Sr3Al5 (P63/mmc)
functional: r2SCAN
Im ε_inter at ħω = 3 eV: 12
Im ε_inter at ħω = 5 eV: 4.3

Ba3Pd4Cu4 (I-43m)
functional: r2SCAN
Im ε_inter at ħω = 3 eV: 11
Im ε_inter at ħω = 5 eV: 4.7

Y3Te2S (C2/m)
functional: r2SCAN+rVV10
Im ε_inter at ħω = 0.5 eV: 43
Im ε_inter at ħω = 0.75 eV: 26
Im ε_inter at ħω = 1 eV: 20
Im ε_inter at ħω = 1.25 eV: 14
Im ε_inter at ħω = 1.5 eV: 17
Im ε_inter at ħω = 2 eV: 7.8

Ta10Ge6C (P-31m)
functional: r2SCAN
Im ε_inter at ħω = 3 eV: 14
Im ε_inter at ħω = 5 eV: 12

Nb3VRu4 (P4/mmm)
functional: r2SCAN
Im ε_inter at ħω = 0.5 eV: 86
Im ε_inter at ħω = 0.75 eV: 62
Im ε_inter at ħω = 1 eV: 36
Im ε_inter at ħω = 1.25 eV: 36
Im ε_inter at ħω = 1.5 eV: 34
Im ε_inter at ħω = 2 eV: 30

CaInSnBi (Pmmm)
functional: r2SCAN+rVV10
Im ε_inter at ħω = 0.5 eV: 91
Im ε_inter at ħω = 0.75 eV: 57
Im ε_inter at ħω = 1 eV: 42
Im ε_inter at ħω = 1.25 eV: 30
Im ε_inter at ħω = 1.5 eV: 23
Im ε_inter at ħω = 2 eV: 18

Ta5Ge3 (I4/mcm)
functional: r2SCAN
Im ε_inter at ħω = 3 eV: 14
Im ε_inter at ħω = 5 eV: 14

FeNi4 (Immm)
functional: r2SCAN
Im ε_inter at ħω = 0.5 eV: 53
Im ε_inter at ħω = 0.75 eV: 45
Im ε_inter at ħω = 1 eV: 32
Im ε_inter at ħω = 1.25 eV: 28
Im ε_inter at ħω = 1.5 eV: 29
Im ε_inter at ħω = 2 eV: 25